Computed values

| compound | case | theory | remark | distance from the B atom to its nearest neighbour, As (charge +3) [Å] | distance from the B atom to its nearest neighbour, As (charge +1) [Å] |
|---|---|---|---|---|---|
| α-arsenic(III) telluride | B interstitial (B<sub>i</sub>) | DD-RSH-CAM | this charge state isn't settled | 2.05 | 2.05 |